Computed values

* CuSr2O2Cl (space group R-3m): r²SCAN shifted to the HSE06 gap onset of direct absorption at 1 per μm 4.37 eV, calculated onset above band gap 0.18 eV, onset of direct absorption at 10 per μm 4.51 eV, direct absorption at 589 nm 0.00 per μm, efficiency of an ideal solar cell 0.5 μm thick by direct absorption 0.0 %
* C18H14N2O4Zn (space group C2/c): r²SCAN+rVV10 shifted to the HSE06 gap onset of direct absorption at 1 per μm 4.76 eV, calculated onset above band gap 0.06 eV, onset of direct absorption at 10 per μm 5.21 eV, direct absorption at 589 nm 0.00 per μm, efficiency of an ideal solar cell 0.5 μm thick by direct absorption 0.0 %
* YSrCsCl6 (space group P312): r²SCAN+rVV10 shifted to the HSE06 gap onset of direct absorption at 1 per μm 6.96 eV, calculated onset above band gap 0.08 eV, onset of direct absorption at 10 per μm 7.06 eV, direct absorption at 589 nm 0.00 per μm, efficiency of an ideal solar cell 0.5 μm thick by direct absorption 0.0 %
* monoclinic ferric arsenate: r²SCAN+U shifted to the HSE06 gap onset of direct absorption at 1 per μm 4.19 eV, calculated onset above band gap 0.08 eV, onset of direct absorption at 10 per μm 4.40 eV, direct absorption at 589 nm 0.00 per μm, efficiency of an ideal solar cell 0.5 μm thick by direct absorption 0.0 %